DFT results

According to PBEsol, substitutional Sb on the Se site in CdHg<sub>3</sub>SeTe<sub>3</sub> in R3m (1 out of 4) has a theoretical E<sub>gap</sub> (HOMO-LUMO) of 0.000 eV. According to DD-PBE0, a neutral vacant Ba site in Ba<sub>2</sub>ZrTiO<sub>6</sub> in P4mm (supercell of 30 atoms) has a theoretical E<sub>gap</sub> (HOMO-LUMO) of 0.000 eV, a total spin magnetic moment of the cell of 2 μB and a highest spin moment of any atom of 0.375 μB. According to HSE06, a neutral As vacancy (site 2 of 2) in In6PAs2Sb3 in Cm (24-atom cell) has a theoretical E<sub>gap</sub> (HOMO-LUMO) of 0.000 eV. At the LDA level, neutral antisite Sn on the Zr sublattice (site 1 of 2) in Zr<sub>2</sub>TiSn<sub>2</sub>Se<sub>10</sub> in P3m1 (supercell of 45 atoms) shows a theoretical E<sub>gap</sub> (HOMO-LUMO) of 0.000 eV. According to SCAN+rVV10, substitutional Pb on the Ga site (site 1 of 2) in In<sub>3</sub>Ga<sub>2</sub>AlN<sub>6</sub> in R3 (1 out of 4) has a theoretical E<sub>gap</sub> (HOMO-LUMO) of 0.000 eV. According to PBEsol, a neutral vacant Ga site (site 4 of 7) in Ga<sub>7</sub>AlAs<sub>7</sub>Sb in R3m (supercell of 48 atoms) has a theoretical E<sub>gap</sub> (HOMO-LUMO) of 0.000 eV. At the HSE06 level, Pt substituting for Al in RuAl2 in I4/mmm (1 in 18) shows a theoretical E<sub>gap</sub> (HOMO-LUMO) of 0.000 eV. At the r²SCAN level, substitutional Pt on the Ni site in PdNiF<sub>6</sub> in R-3 (1 out of 4) shows a theoretical E<sub>gap</sub> (HOMO-LUMO) of 0.000 eV. According to PBE0, substitutional Bi on the Cd site in CdCrF<sub>6</sub> in R-3 (1 out of 4) has a theoretical E<sub>gap</sub> (HOMO-LUMO) of 0.000 eV, a total spin magnetic moment of the cell of 9 μB and a highest spin moment of any atom of 2.291 μB. According to HSEsol, substitutional Co on the Cu site in wurtzite-stannite Cu<sub>2</sub>HgSiSe<sub>4</sub> (1 out of 8) has a theoretical E<sub>gap</sub> (HOMO-LUMO) of 0.548 eV, a total spin magnetic moment of the cell of 2 μB and a highest spin moment of any atom of 1.897 μB. At the LDA level, Pb substituting for Ge (site 3 of 4) in Ge5Si3 in Amm2 (1 in 20) shows a theoretical E<sub>gap</sub> (HOMO-LUMO) of 0.019 eV. According to rVV10+U, substitutional Fe on the Cu site in CuSbTe in Pnma (1 out of 8) (remark: doubtful: the moment doesn't fit the electron count, so bands are partly filled on this k-mesh) has a theoretical E<sub>gap</sub> (HOMO-LUMO) of 0.000 eV. At the ωB97X level, a substitutional Li dopant (site 2 of 2) in S in P3<sub>2</sub> (1 out of 27) shows a theoretical E<sub>gap</sub> (HOMO-LUMO) of 4.837 eV, a total spin magnetic moment of the cell of 1 μB and a highest spin moment of any atom of 0.373 μB. At the HSE06 level, substitutional Ba on the Sr site in SrCaGe in P31m (1 out of 9) shows a theoretical E<sub>gap</sub> (HOMO-LUMO) of 0.197 eV. At the HSE06 level, substitutional Er on the Al site (4-fold site) in theta-Al<sub>2</sub>O<sub>3</sub> (1 out of 24) shows a theoretical E<sub>gap</sub> (HOMO-LUMO) of 6.244 eV, a total spin magnetic moment of the cell of 3 μB and a highest spin moment of any atom of 2.963 μB. At the DD-r2SCANH level, substitutional Fe on the Mn site in Na<sub>2</sub>MnGeO<sub>4</sub> in Pc (1 out of 4) shows a theoretical E<sub>gap</sub> (HOMO-LUMO) of 3.114 eV, a total spin magnetic moment of the cell of 19 μB and a highest spin moment of any atom of 4.299 μB. According to SG4, neutral interstitial Hf in HfZrSSe<sub>3</sub> in P2/m (supercell of 24 atoms) has a theoretical E<sub>gap</sub> (HOMO-LUMO) of 0.000 eV. At the HSEsol level, TaNb<sub>3</sub>N<sub>4</sub> in Amm2 shows a theoretical E<sub>gap</sub> (HOMO-LUMO) of 0.000 eV. At the SOGGA level, As substituting for Bi in BaAgBi in P63/mmc (1 in 8) shows a theoretical E<sub>gap</sub> (HOMO-LUMO) of 0.000 eV. At the revTPSS level, substitutional Ge on the Al site in InAlO<sub>2</sub> in R-3m (1 out of 7) shows a theoretical E<sub>gap</sub> (HOMO-LUMO) of 0.000 eV. According to PBEsol, neutral H at an interstitial site in In<sub>4</sub>AsSb<sub>3</sub> in Pmm2 (supercell of 32 atoms) has a theoretical E<sub>gap</sub> (HOMO-LUMO) of 0.000 eV. According to LDA, substitutional Ni on the Ge site in hexagonal GeSb<sub>4</sub>Te<sub>7</sub> (1 out of 4) has a theoretical E<sub>gap</sub> (HOMO-LUMO) of 0.000 eV. At the r2SCAN+D3(BJ) level, a neutral Te vacancy (site 5 of 6) in TaTe3 in P21/m (32-atom cell) (remark: doubtful: the moment doesn't fit the electron count, so bands are partly filled on this k-mesh) shows a theoretical E<sub>gap</sub> (HOMO-LUMO) of 0.000 eV. According to optB88-vdW, Cd3Hg2Se2Te3 in Cm has a theoretical E<sub>gap</sub> (HOMO-LUMO) of 0.000 eV.